DFT results

orthorhombic NbNi<sub>2</sub> [Cmcm, orthorhombic], under biaxial strain of +1.6% in the (001) plane / hybrid DFT (HSE06) (remark: without LO-TO splitting) / highest optical phonon frequency at Γ 242 cm-1
rhombohedral SrClBr [R-3m, rhombohedral], under biaxial strain of +1% in the (11-20) plane / DFT (r2SCAN) (remark: without LO-TO splitting) / highest optical phonon frequency at Γ 174 cm-1
NaY2AgSe4 [P2/m], -1% uniaxial strain along [010] / SevenNet-l3i5 (machine-learned potential) (remark: without LO-TO splitting) / highest optical phonon frequency at Γ 211 cm-1
Ni2MoWGe4Si4 [C222], on the lattice of Ti2MoWGe4Si4 / DFT (r2SCAN) (remark: doubtful: the cells may differ in a second way, such as a distortion that only some of them made, so their differences needn't come from the stated change; without LO-TO splitting) / highest optical phonon frequency at Γ 331 cm-1
tetragonal W<sub>5</sub>MoAl<sub>2</sub> [P-4m2, tetragonal] / PET-OMAD-S (machine-learned potential) (remark: without LO-TO splitting) / highest optical phonon frequency at Γ 344 cm-1
hexagonal TaRhRu [P6<sub>3</sub>/mmc, hexagonal] / DFT (r2SCAN) (remark: without LO-TO splitting) / highest optical phonon frequency at Γ 248 cm-1
BeHgCdSe3 [Imm2] / SevenNet-0 (machine-learned potential) (remark: without LO-TO splitting) / highest optical phonon frequency at Γ 485 cm-1
trigonal SrSnP<sub>2</sub>O<sub>8</sub> [P-3, trigonal] / SevenNet-l3i5 (machine-learned potential) (remark: without LO-TO splitting) / highest optical phonon frequency at Γ 1119 cm-1
TiV2Ga3 [Cmmm] / DFT-PBEsol (remark: without LO-TO splitting) / highest optical phonon frequency at Γ 314 cm-1
monoclinic Gd<sub>2</sub>Si<sub>2</sub>O<sub>7</sub> [C2/m, monoclinic], at 20 gigapascals / rigid-ion Morse (force field) (remark: doubtful: it relaxed to a cell whose proportions differ from the given one's by over 8%; without LO-TO splitting) / highest optical phonon frequency at Γ 1076 cm-1
tetragonal SrRuP [P4/nmm, tetragonal] / hybrid DFT (HSE06) (remark: without LO-TO splitting) / highest optical phonon frequency at Γ 379 cm-1
trigonal Zr<sub>2</sub>Se [P-3m1, trigonal], fixed Zr<sub>2</sub>S cell / DFT (LDA) (remark: without LO-TO splitting) / highest optical phonon frequency at Γ 291 cm-1
trigonal GeSiC [P3m1, trigonal] / GFN1-xTB (tight binding) (remark: without LO-TO splitting) / highest optical phonon frequency at Γ 662 cm-1
monoclinic Zn<sub>4</sub>AsPN<sub>6</sub> [Cm, monoclinic], under biaxial strain of -1% in the (010) plane / DFT (r2SCAN) (remark: without LO-TO splitting) / highest optical phonon frequency at Γ 959 cm-1
orthorhombic MnCo<sub>4</sub>InGa<sub>2</sub> [Pmmm, orthorhombic] / DFT (r2SCAN) (remark: doubtful; without LO-TO splitting) / highest optical phonon frequency at Γ 295 cm-1
rhombohedral In<sub>6</sub>AlAs<sub>6</sub>Sb [R3m, rhombohedral] / DFT (r2SCAN) (remark: without LO-TO splitting) / highest optical phonon frequency at Γ 355 cm-1
trigonal In<sub>3</sub>Ga<sub>3</sub>P<sub>4</sub>Sb<sub>2</sub> [P3m1, trigonal], fixed In<sub>3</sub>Ga<sub>3</sub>As<sub>4</sub>Sb<sub>2</sub> cell / PET-MAD-S 1.6 (machine-learned potential) (remark: without LO-TO splitting) / highest optical phonon frequency at Γ 333 cm-1
hexagonal MoNi<sub>3</sub> [P6<sub>3</sub>/mmc, hexagonal] / DFT-PBEsol (remark: without LO-TO splitting) / highest optical phonon frequency at Γ 275 cm-1
hexagonal SrAuAs [P-6m2, hexagonal] / PET-MAD-S 1.6 (machine-learned potential) (remark: without LO-TO splitting) / highest optical phonon frequency at Γ 150 cm-1
tetragonal Nb<sub>2</sub>VRh [P4/mmm, tetragonal], under biaxial strain of +4.5% in the (001) plane / DFT-PBEsol (remark: without LO-TO splitting) / highest optical phonon frequency at Γ 264 cm-1
BaSr3O4 [Pm-3m], at 4 GPa / DFT-PBEsol (remark: without LO-TO splitting) / highest optical phonon frequency at Γ 307 cm-1
orthorhombic CoCuTi<sub>2</sub> [Imm2, orthorhombic] / hybrid DFT (HSE06) (remark: without LO-TO splitting) / highest optical phonon frequency at Γ 288 cm-1
orthorhombic YAgZrS<sub>4</sub> [Imma, orthorhombic] / DFT (r2SCAN) (remark: without LO-TO splitting) / highest optical phonon frequency at Γ 342 cm-1
rhombohedral Cd<sub>2</sub>Zn<sub>3</sub>Se<sub>3</sub>Te<sub>2</sub> [R3m, rhombohedral], under biaxial strain of -1% in the (11-20) plane / Stillinger-Weber (force field) (remark: without LO-TO splitting) / highest optical phonon frequency at Γ 317 cm-1
rhombohedral Ga<sub>3</sub>AlPAs<sub>3</sub> [R3m, rhombohedral], fixed In<sub>3</sub>AlPAs<sub>3</sub> cell / PET-OMAD-S (machine-learned potential) (remark: without LO-TO splitting) / highest optical phonon frequency at Γ 312 cm-1
trigonal Pt<sub>2</sub>Zn<sub>2</sub>Ga [P-3m1, trigonal] / DFT-PBEsol (remark: without LO-TO splitting) / highest optical phonon frequency at Γ 224 cm-1
cubic Mo<sub>3</sub>Co [Pm-3n, cubic], fixed Mo<sub>3</sub>Al cell / MACE-MPA-0 (machine-learned potential) (remark: without LO-TO splitting) / highest optical phonon frequency at Γ 204 cm-1
Au3In [Pmmn], -3% uniaxial strain along [001], other dimensions held / DFT-PBEsol (remark: without LO-TO splitting) / highest optical phonon frequency at Γ 168 cm-1
tetragonal TiSi [P4/mmm, tetragonal] / GAM (remark: without LO-TO splitting) / highest optical phonon frequency at Γ 443 cm-1
SrFe2C2 [I4/mmm] / HISS (remark: without LO-TO splitting) / highest optical phonon frequency at Γ 622 cm-1
orthorhombic Co<sub>3</sub>Ga<sub>2</sub>Ge [Cmmm, orthorhombic] / hybrid DFT (HSE06) (remark: without LO-TO splitting) / highest optical phonon frequency at Γ 255 cm-1
orthorhombic HfTaC<sub>2</sub> [Pmmn, orthorhombic] / PET-OMAD-S (machine-learned potential) (remark: without LO-TO splitting) / highest optical phonon frequency at Γ 661 cm-1